Calculated properties

Within HSE06 hybrid DFT, Ba1 Ni3 in R-3m (uniaxially strained by -2% along [0001]) is found to have an average volume per atom of 18.8 Å³ per atom.